First-principles data

r²SCAN with HSE06 band edges predicts that a S antisite on the In site (S_In) in LaInS3 [Pnma] (growth conditions giving the lowest defect formation energy) (remark: further charges may be stable) has a formation energy with Fermi level in mid gap of 1.53 eV.
r²SCAN with HSE06 band edges gives a Cu vacancy (V_Cu) in CuHg2InS4 [Pmn21] (growth conditions giving the lowest defect formation energy) a formation energy with Fermi level in mid gap of 0.73 eV.
r²SCAN with HSE06 band edges gives a La interstitial (La_i) in perovskite lanthanum rhodate (growth conditions giving the lowest defect formation energy) (remark: further charges may be stable) a formation energy with Fermi level in mid gap of 8.03 eV.
r²SCAN+rVV10 with HSE06 band edges predicts that a Tb substitutional on Cu in stannite-type Cu2SiTe4Zn (in the growth that favours it most) (remark: further charges may be stable) has a formation energy with Fermi level in mid gap of 3.02 eV.